magnesium gallium selenide (MgGa₂Se₄) (space group P4̄2m), on the lattice of MgAl2Se4
functional: r2SCAN
mean NN distance: 2.447 Å
mean bond length between the Ga site and its 4 nearest neighbours: 2.428 Å